Calculated properties

Calculations on gaseous SiCl(OCH3)3 with ωB97X-D3(BJ) yield a total dipole moment of 0.05 D. Calculations on gaseous [Zr(SiH3)4]2 with PBE0-D3(BJ) (remark: a species has a lower, rearranged form) yield a dipole moment μ of 3.65 D, an energy of the highest occupied molecular orbital of -6.11 eV, a theoretical E_gap (HOMO-LUMO) of 3.08 eV, a ZPE of 516.2 kJ mol⁻¹, a S° at T = 298 K of 690 J/(mol K) and a harmonic wavenumber of the most intense infrared absorption of 837 cm⁻¹. With scalar-relativistic r2SCAN, we obtain for an isolated pair of neutral H and Zn atoms (lowest electronic state found, positive if the Zn end is positive) a net electric dipole at a pair distance of 0.6 Å of -0.68 D, a net electric dipole at a pair distance of 0.7 Å of -0.74 D, a net electric dipole at a pair distance of 0.8 Å of -0.74 D, a net electric dipole at a pair distance of 0.9 Å of -0.67 D, a net electric dipole at a pair distance of 1 Å of -0.57 D and a net electric dipole at a pair distance of 1.1 Å of -0.43 D. Calculations on gaseous Ta(tBu)Cl4 (name: (tert-butyl)tetrachlorotantalum) with ωB97M-V without VV10//ωB97X-D3(BJ) yield a permanent dipole moment of 2.90 D. With ωB97M-V without VV10//ωB97X-D3(BJ), we obtain for gaseous MoCp(CO)3 (name: tricarbonyl(cyclopentadienyl)molybdenum) a permanent dipole moment of 3.56 D. With scalar-relativistic r2SCAN, we obtain for an isolated neutral Se–Sr atom pair (most stable electronic state found, plus sign indicates excess positive charge on the Sr side) a net electric dipole at a pair distance of 0.7 Å of 2.30 D, a net electric dipole at a pair distance of 0.8 Å of 2.44 D, a net electric dipole at a pair distance of 0.9 Å of 2.49 D, a net electric dipole at a pair distance of 1 Å of 2.48 D, a net electric dipole at a pair distance of 1.1 Å of 0.34 D and a net electric dipole at a pair distance of 1.2 Å of 0.71 D. With ωB97X-D3(BJ), we obtain for gaseous CuI a total dipole moment of 5.15 D. With PBE0-D3(BJ), we obtain for gaseous WOBr4 a total dipole moment of 0.70 D, a HOMO level of -8.02 eV, a theoretical ΔE_HOMO-LUMO of 3.07 eV, a zero-point energy of 18.1 kJ mol⁻¹ and a standard-state entropy at 298 K of 426 J/(mol K). With PBE0-D3(BJ), we obtain for gaseous MoCl5(NMe2) a dipole moment μ of 5.65 D, an energy of the highest occupied molecular orbital of -8.12 eV, a theoretical E_gap (HOMO-LUMO) of 3.03 eV, a ZPE of 232.3 kJ mol⁻¹, a S° at T = 298 K of 494 J/(mol K) and a harmonic wavenumber of the most intense infrared absorption of 372 cm⁻¹. Calculations on an isolated neutral Cu–Cs atom pair (most stable electronic state found, plus sign indicates excess positive charge on the Cs side) with scalar-relativistic r2SCAN (remark: the basis may hold a barely bound electron too tightly) yield a net electric dipole at a pair distance of 0.4 Å of -0.85 D. Calculations on an isolated pair of neutral Zr and Os atoms (lowest electronic state found, positive if the Os end is positive) with scalar-relativistic r2SCAN yield a net electric dipole at a pair distance of 0.35 Å of -1.20 D, a net electric dipole at a pair distance of 0.4 Å of -3.73 D, a net electric dipole at a pair distance of 0.45 Å of -3.47 D, a net electric dipole at a pair distance of 0.5 Å of -1.25 D, a net electric dipole at a pair distance of 0.6 Å of -3.33 D and a net electric dipole at a pair distance of 0.7 Å of -5.13 D. Calculations on gaseous TaI (name: tantalum monoiodide) with ωB97M-V without VV10//ωB97X-D3(BJ) (remark: a ground state's spin is unsure) yield a permanent dipole moment of 3.03 D. Calculations on gaseous Al(vinyl) (name: vinylaluminium) with ωB97M-V without VV10//ωB97X-D3(BJ) yield a permanent dipole moment of 0.67 D. With PBE0-D3(BJ), we obtain for gaseous Zr(OH)2 (remark: a ground state's spin is unsure) a dipole moment μ of 1.82 D, an energy of the highest occupied molecular orbital of -4.60 eV, a theoretical E_gap (HOMO-LUMO) of 3.09 eV, a ZPE of 65.7 kJ mol⁻¹, a S° at T = 298 K of 297 J/(mol K) and a harmonic wavenumber of the most intense infrared absorption of 3994 cm⁻¹. With ωB97M-V without VV10//ωB97X-D3(BJ), we obtain for gaseous In(NCO)2 (name: bis(isocyanato)indium) a permanent dipole moment of 2.51 D. Calculations on gaseous Hf(N(CH3)2)2(OSiH3)Cp with ωB97X-D3(BJ) yield a total dipole moment of 1.84 D. Calculations on gaseous Ti(OEt)4 with PBE0-D3(BJ) yield a dipole moment μ of 0.45 D, an energy of the highest occupied molecular orbital of -7.48 eV, a theoretical E_gap (HOMO-LUMO) of 6.90 eV, a ZPE of 737.7 kJ mol⁻¹, a S° at T = 298 K of 611 J/(mol K) and a harmonic wavenumber of the most intense infrared absorption of 1177 cm⁻¹. Calculations on gaseous Ba(OMe)2 with PBE0-D3(BJ) yield a dipole moment μ of 5.20 D, an energy of the highest occupied molecular orbital of -6.11 eV, a theoretical E_gap (HOMO-LUMO) of 5.01 eV, a ZPE of 209.4 kJ mol⁻¹, a S° at T = 298 K of 418 J/(mol K) and a harmonic wavenumber of the most intense infrared absorption of 1153 cm⁻¹. Calculations on gaseous HfCl(OH) (name: chloro(hydroxo)hafnium) with ωB97M-V without VV10//ωB97X-D3(BJ) (remark: the spin-orbit correction may lower a closed shell slightly too much) yield a permanent dipole moment of 2.71 D. With ωB97X-D3(BJ), we obtain for gaseous Ti(SiCl2I)I3 (remark: a species has a lower, rearranged form) a total dipole moment of 2.03 D. Calculations on gaseous Al(SH) (name: (sulfanyl)aluminium) with ωB97M-V without VV10//ωB97X-D3(BJ) yield a permanent dipole moment of 1.39 D. With scalar-relativistic r2SCAN, we obtain for an isolated neutral Mg–Nb atom pair (most stable electronic state found, plus sign indicates excess positive charge on the Nb side) a net electric dipole at a pair distance of 1.1 Å of 1.23 D, a net electric dipole at a pair distance of 1.2 Å of 1.49 D, a net electric dipole at a pair distance of 1.3 Å of 1.64 D, a net electric dipole at a pair distance of 1.4 Å of 1.81 D, a net electric dipole at a pair distance of 1.5 Å of 1.47 D and a net electric dipole at a pair distance of 1.6 Å of 1.42 D. Calculations on gaseous MoCl(NMe2) (name: chloro(dimethylamido)molybdenum) with ωB97M-V without VV10//ωB97X-D3(BJ) yield a permanent dipole moment of 4.13 D. With PBE0-D3(BJ), we obtain for gaseous B(SiCl3)Cl2 a dipole moment μ of 0.98 D, an energy of the highest occupied molecular orbital of -8.69 eV, a theoretical E_gap (HOMO-LUMO) of 5.89 eV, a ZPE of 33.3 kJ mol⁻¹, a S° at T = 298 K of 427 J/(mol K) and a harmonic wavenumber of the most intense infrared absorption of 599 cm⁻¹.